Simulation summary

- platinum silver silicide Pt5AgSi (P4/mmm, No. 123): PET-OMat-S (machine-learned potential) volume per atom 16 Å^3/atom
- SrCaO2 (I41/amd), +3% uniaxial strain along [110], other dimensions held: GGA-PBEsol softest optical mode frequency at q = 0 (negative if unstable) 115.9 cm⁻¹, average high-frequency dielectric constant 3.859, directionally averaged long-wavelength refractive index 1.964
- InAlO3 (R3m), +1.5% uniaxial strain along [11-20], other dimensions held: GGA-PBEsol computed lowest direct bandgap 2.274 eV
- BeZn5SSe5 (Pm, No. 6): GGA-PBEsol harmonic mean of the directional hole effective masses 0.283 m0, G_VRH 32.06 GPa, VRH Young's modulus 83.24 GPa, νH 0.298, longitudinal wave velocity of the polycrystalline aggregate 4.696 km s⁻¹